DFT results

LiFeVO₄ (space group No. 74) was studied in DFT (r2SCAN), where its density equals 4.21 g/cm³, its energy above competing phases equals 37 meV/atom, its cohesive energy equals 5.42 eV/atom and its states at Fermi level equals 0.35 per eV per atom.

Within DFT-PBE, BaZrF₆ (space group No. 148) is found to have a formation energy of -3.82 eV per atom.

Within DFT (r2SCAN), Ba2LaAuO6 (space group C2/m) is found to have a volume of 15.9 Å³ per atom.

ramsdellite TiO₂ (space group No. 62) was studied in r2SCAN+rVV10, where its density equals 3.98 g/cm³, its energy above competing phases equals 63 meV/atom and its cohesive energy equals 6.86 eV/atom. In the lab, it shows a density of 3.87 g/cm³ (TiO2-R (ramsdellite)). In the lab, TiO2 (tetragonal) shows a cohesive energy of 1905 kJ/mol (atomization energy at 0 K).

Within DFT (r2SCAN), BaHf(BO₃)₂ (space group No. 167) is found to have a magnetic moment of 0.00 μB per atom.

Within DFT (r2SCAN), BaMgPt₂Ag₂ (space group No. 65) is found to have a formation energy of -0.46 eV per atom.

SrAs (space group No. 189) was studied in DFT (r2SCAN), where its shear modulus equals 26 GPa and its Young's modulus equals 66 GPa.

Within DFT (r2SCAN), PdAsPO₆ (space group No. 149) is found to have a density of 5.72 g/cm³, an energy above competing phases of 109 meV/atom and a cohesive energy of 4.42 eV/atom.

Within DFT (r2SCAN), LaAcAl₂O₆ (space group No. 139) is found to have a magnetic moment of 0.00 μB per atom.

Within DFT (r2SCAN), CaEu2(PO4)2 (space group R-3m) (remark: the magnetic order is undecided) is found to have a largest atomic moment of 6.71 μB, a magnetisation of 1.02 T and a lead of parallel spins over the best other order of 0.0 meV per magnetic atom.

Within DFT-PBE, Ni₃SnSi₂ (space group No. 36) is found to have a density of 6.85 g/cm³, an energy above competing phases of 51 meV/atom, a cohesive energy of 4.82 eV/atom and a states at Fermi level of 0.32 per eV per atom.

La₂AgGaO₆ (space group No. 148) was studied in DFT (r2SCAN), where its largest atomic moment equals 0.69 μB, its magnetisation equals 0.00 T and its lead of parallel spins over the best other order equals -41 meV per magnetic atom.